DFT results

ZrSe2 (Fd-3m), (100) surface by r2SCAN (remark: on (100), nearest to Se and Zr) => r2SCAN activation energy for dissociation of adsorbed H2 1.10 eV, r2SCAN H2(g) dissociative chemisorption barrier 0.922 eV, r2SCAN dissociative adsorption energy of H2 (adjacent fragments) 0.87 eV, transition-state (TS) energy for H2 splitting at the r2SCAN level 0.92 eV
(11-20) ordered Mg0.5Zn0.5Te0.5Se0.5 surface (R3m, no. 160) by r2SCAN (remark: on (11−20), next to Te and Zn) => r2SCAN activation energy for dissociation of adsorbed H2 1.39 eV, r2SCAN H2(g) dissociative chemisorption barrier 1.277 eV, r2SCAN dissociative adsorption energy of H2 (adjacent fragments) 1.17 eV, transition-state (TS) energy for H2 splitting at the r2SCAN level 1.28 eV
(01-12) ScLuO2 surface (R-3m, no. 166) by r2SCAN (remark: on (01−12), next to Sc) => r2SCAN activation energy for dissociation of adsorbed H2 0.00 eV, transition-state (TS) energy for H2 splitting at the r2SCAN level -0.19 eV
(11-21) AuMgTm surface (P-62m, no. 189) by r2SCAN (remark: on the TmAu side of (11−21), next to Tm) => r2SCAN activation energy for dissociation of adsorbed H2 0.07 eV, transition-state (TS) energy for H2 splitting at the r2SCAN level -0.08 eV
(110) CoCuLi2O4 surface (Imma, no. 74) by r2SCAN (remark: on (110), next to Co and O) => r2SCAN activation energy for dissociation of adsorbed H2 0.34 eV, r2SCAN H2(g) dissociative chemisorption barrier 0.23 eV, r2SCAN dissociative adsorption energy of H2 (adjacent fragments) -0.74 eV, transition-state (TS) energy for H2 splitting at the r2SCAN level 0.23 eV
Cd2V2O7 (C2/m), (110) surface by r2SCAN (remark: on (110), next to Cd, O and V) => r2SCAN activation energy for dissociation of adsorbed H2 0.70 eV, r2SCAN H2(g) dissociative chemisorption barrier 0.588 eV, transition-state (TS) energy for H2 splitting at the r2SCAN level 0.59 eV
(001) dysprosium diselenide surface (P4/nmm, no. 129) by r2SCAN (remark: on (001), next to Dy and Se) => r2SCAN activation energy for dissociation of adsorbed H2 2.03 eV, r2SCAN H2(g) dissociative chemisorption barrier 1.93 eV, r2SCAN dissociative adsorption energy of H2 (adjacent fragments) 1.85 eV, transition-state (TS) energy for H2 splitting at the r2SCAN level 1.93 eV
(001) Bi5La9O5 surface (P4/n, no. 85) by r2SCAN (remark: on (001), next to La) => r2SCAN activation energy for dissociation of adsorbed H2 0.62 eV, r2SCAN H2(g) dissociative chemisorption barrier 0.536 eV, r2SCAN dissociative adsorption energy of H2 (adjacent fragments) -0.63 eV, transition-state (TS) energy for H2 splitting at the r2SCAN level 0.54 eV